RPBE//rev-vdW-DF2 run on reaction Hf(HN(CH3)2)(N(CH3)2)N* → Hf(N(CH3)2)N* + HN(CH3)2* on Hf/N-terminated HfN(100) (remark: the program warned about an electronic state) finished: forward barrier E_a,fwd, referenced to the adsorbed reactant = 1.09 eV
optB88-vdW//rev-vdW-DF2 run on elementary step CH₂CNHC* → CH₂CNC* + H* at the Co/Si-terminated (100) surface of CoSi (remark: the same calculation in rev-vdW-DF2 missed its lab check) finished: forward barrier E_a,fwd, referenced to the adsorbed reactant = 1.40 eV
rev-vdW-DF2 run on breakdown of Ru(CO)₄ already adsorbed on ruthenium (0001) into Ru(CO)₃* and CO* (remark: this method missed its lab check; it probably has a faster way to split; an earlier saddle may be higher) finished: forward barrier E_a,fwd, referenced to the adsorbed reactant = 0.24 eV, E_TS − E(gas-phase reactant) = -3.94 eV
rev-vdW-DF2 run on *CCO → *C2 + *O over Mo(110) (remark: this method missed its lab check) finished: forward barrier E_a,fwd, referenced to the adsorbed reactant = 0.53 eV
RPBE//rev-vdW-DF2 run on SiH₂N(CH₃)₂* → N(CH₃)₂* + SiH₂* over the Si-terminated (011) facet of RhSi (MnP-type structure, b < a < c) finished: forward barrier E_a,fwd, referenced to the adsorbed reactant = 0.51 eV
optB88-vdW//rev-vdW-DF2 run on reaction SiH4* → SiH3* + H* on Si-terminated ZrSi2(021) (axes c < a < b) (remark: the same calculation in rev-vdW-DF2 missed its lab check; DFT didn't follow the whole path) finished: forward barrier E_a,fwd, referenced to the adsorbed reactant = 0.22 eV, E_TS − E(gas-phase reactant) = -0.14 eV
rev-vdW-DF2 run on elementary step CH₃CH(CH₃)NCHCHNC(CH₃)CH₃* → CH₃CH(CH₃)NCHCHNC(CH₂)CH₃* + H* at the Al/Ni-terminated (110) surface of NiAl (remark: this method missed its lab check) finished: forward barrier E_a,fwd, referenced to the adsorbed reactant = 0.87 eV
r2SCAN+rVV10//rev-vdW-DF2 run on *CH₂C(O)CHN(CH₂)CH₂O → *CH₂N(CH₂)CHC(CH₂)O + *O over Cu(111) (remark: the same calculation in rev-vdW-DF2 missed its lab check) finished: forward barrier E_a,fwd, referenced to the adsorbed reactant = 0.67 eV